First-principles data

Task: estimate the r2SCAN+rVV10 result for the Ar (111)/6H SiC (0001)B interface.
Answer: W_sep 0.166 J/m2, minimum interfacial distance 3.50 angstrom and interfacial dipole -0.226 eV

Q: What does r2SCAN+rVV10 give for the AlSb (110)/CaF2 (110) interface?
A: The W_sep is 0.571 J/m2, the minimum interfacial distance is 1.76 angstrom and the interfacial dipole is 1.98 eV.

Q: What does r2SCAN+rVV10 give for Fm-3m HfC(100) on I23 Bi12SiO20(100)?
A: The minimum interfacial distance is 2.10 angstrom and the interfacial dipole is -0.0416 eV.

Task: estimate the a dielectric-dependent hybrid + SOC result for β-Al0.75In0.5Ga0.75O3/β-Al1.25In0.5Ga0.25O3, (010) orientation, at the in-plane lattice constant of β-Ga2O3.
Answer: conduction band step from β-Al0.75In0.5Ga0.75O3 to β-Al1.25In0.5Ga0.25O3 0.449 eV, computed Eg(β-Al0.75In0.5Ga0.75O3) 4.96 eV and computed Eg(β-Al1.25In0.5Ga0.25O3) 5.59 eV

Q: What does r2SCAN+rVV10 give for P63/mmc Ru(10-10) on P3121 B2O3(01-11)?
A: The minimum interfacial distance is 2.11 angstrom and the interfacial dipole is 0.477 eV.

Q: What does r2SCAN+rVV10 give for the TlBiS2 (10-14)/rhombohedral GeTe (11-20) interface?
A: The W_sep is 0.496 J/m2, the minimum interfacial distance is 2.33 angstrom and the interfacial dipole is -0.569 eV.

Task: estimate the r2SCAN+rVV10 result for the TaAs (101)/LaYO3 (001) interface (remark: this method failed a lab check: work of separation).
Answer: W_sep 2.38 J/m2

Task: estimate the r2SCAN+rVV10 with HSE06 band edges result for GeSe (001) with an YAlO3 (001) overlayer.
Answer: valence band step from GeSe to YAlO3 -2.79 eV and conduction band step from GeSe to YAlO3 3.24 eV

Task: estimate the DFT (r2SCAN) result for ScTiSb (space group P4/nmm, No. 129).
Answer: magnetic moment per atom 0.00 μ_B/atom

Task: estimate the r2SCAN+rVV10 with HSE06 band edges result for AgInSe2 (110) with a Bi2Se3 (0001) overlayer.
Answer: valence band step from AgInSe2 to Bi2Se3 0.0495 eV and conduction band step from AgInSe2 to Bi2Se3 -0.612 eV

Task: estimate the r2SCAN+rVV10 with HSE06 band edges result for monolayer antimonene on Nb(100) (remark: the sheet didn't stay whole; this method failed a lab check: a barrier's change between two contacts, against spectra).
Answer: n-SBH 1.22 eV and p-SBH 0.252 eV

Q: What does DFT (r2SCAN) give for BiW on amorphous ZrO2 (remark: a learned potential made the glass)?
A: The work function of the separated electrode is 4.01 eV and the W_sep (unrelaxed) is 0.213 J/m2.

Q: What does r2SCAN+rVV10 with HSE06 band edges give for a WTeSe/PtS2 van der Waals heterostructure (remark: this method failed a lab check: barrier for holes)?
A: The valence band step from WTeSe to PtS2 is -1.46 eV.

Task: estimate the r2SCAN+rVV10 with HSE06 band edges result for Imma BaAg2(011) on F-43m InP(110) (remark: this method failed a lab check: a barrier's change between two metals on one substrate).
Answer: n-SBH 0.522 eV and p-SBH 0.860 eV

Q: What does r2SCAN+rVV10 give for the ZnSnSb2 (110)/tetragonal BaTiO3 (210) interface?
A: The W_sep is 0.765 J/m2, the minimum interfacial distance is 2.04 angstrom and the interfacial dipole is 1.36 eV.

Task: estimate the r2SCAN+rVV10 with HSE06 band edges result for P-6m2 NbN(10-11) on R-3m Ba3V2O8(0001), fit 3 (remark: this method failed a lab check: a barrier's change between two metals on one substrate).
Answer: n-SBH 0.309 eV and p-SBH 5.03 eV

Task: estimate the r2SCAN+rVV10 with HSE06 band edges result for Ge (100) with an YCuS2 (100) overlayer.
Answer: valence band step from Ge to YCuS2 -1.82 eV and conduction band step from Ge to YCuS2 0.159 eV

Task: estimate the r2SCAN+rVV10 with HSE06 band edges result for a Rh (111)/KNdTe2 (10-14) Schottky contact, lattice match 3 (remark: this method failed a lab check: a barrier's change between two metals on one substrate; 4f levels left out).
Answer: n-SBH 0.561 eV and p-SBH 1.03 eV

Q: What does r2SCAN+rVV10 with HSE06 band edges give for Zn3Mo2O9 (10-2) with a SrGeO3 (10-1) overlayer, lattice match 2?
A: The valence band step from Zn3Mo2O9 to SrGeO3 is -0.224 eV and the conduction band step from Zn3Mo2O9 to SrGeO3 is 0.640 eV.

Task: estimate the r2SCAN+rVV10 with HSE06 band edges result for a WSeTe/PbI2 van der Waals heterostructure.
Answer: conduction band step from PbI2 to WSeTe 1.08 eV

Q: What does r2SCAN+rVV10 with HSE06 band edges give for trigonal SiO2 (10-11) with a XeF2 (211) overlayer, lattice match 3?
A: The valence band step from SiO2 to XeF2 is 1.90 eV and the conduction band step from SiO2 to XeF2 is -2.08 eV.

Task: estimate the r2SCAN+rVV10 with HSE06 band edges result for an Au (100)/PrOCl (001) Schottky contact (remark: this method failed a lab check: a barrier's change between two metals on one substrate; 4f levels left out).
Answer: n-SBH 2.45 eV and p-SBH 3.45 eV

Q: What does r2SCAN+rVV10 give for the TaAs2 (20-1)/Cu (110) interface, lattice match 2?
A: The W_sep is 2.51 J/m2, the minimum interfacial distance is 2.36 angstrom and the Φ(TaAs2) − Φ(Cu) is 0.567 eV.

Q: What does r2SCAN with HSE06 band edges give for the ZnSe (001)/Zr5Si3 interface (remark: this method failed a lab check: a barrier's change between two contacts on one III–V crystal; this method failed a lab check: a barrier's change between two nitrides or other such compounds on Si or Ge)?
A: The n-SBH is 0.857 eV and the p-SBH is 1.43 eV.

Task: estimate the HSE06 + SOC result for GaN/InGaN (In content 18.75%), (10−10) orientation, at the in-plane lattice constant of ZnO.
Answer: conduction band step from GaN to In0.1875Ga0.8125N -0.437 eV, computed Eg(GaN) 3.05 eV and computed Eg(In0.1875Ga0.8125N) 2.44 eV

Q: What does r2SCAN+rVV10 give for the Ni3Sn4 (100)/ThOS (001) interface, lattice match 2?
A: The minimum interfacial distance is 2.10 angstrom and the interfacial dipole is -0.627 eV.

Task: estimate the r2SCAN+rVV10 result for Pna21 BiInO3(010) on Pnma LaInO3(001).
Answer: W_sep 2.61 J/m2, minimum interfacial distance 2.13 angstrom and interfacial dipole 0.652 eV

Task: estimate the DFT (PBEsol) result for Sc5O2 (space group C2/m, No. 12).
Answer: enthalpy of formation -1.75 eV/atom

Task: estimate the r2SCAN+rVV10 result for the Ti2GaN (0001)/CuGaTe2 (103) interface.
Answer: minimum interfacial distance 2.61 angstrom and interfacial dipole 0.325 eV

Q: What does r2SCAN+rVV10 give for I41/amd Sn(100) on Pm-3m MgAg(110), fit 2?
A: The W_sep is 1.39 J/m2, the minimum interfacial distance is 2.94 angstrom and the Φ(Sn) − Φ(MgAg) is -0.137 eV.

Task: estimate the r2SCAN+rVV10 result for the PrScO3 (100)/Rb2O (110) interface, lattice match 2.
Answer: W_sep 1.08 J/m2, minimum interfacial distance 2.18 angstrom and interfacial dipole 2.08 eV

Task: estimate the DFT (r2SCAN) result for the Ga2AsSb (001)/Er3Si5 interface.
Answer: specific interfacial energy 0.603 J/m2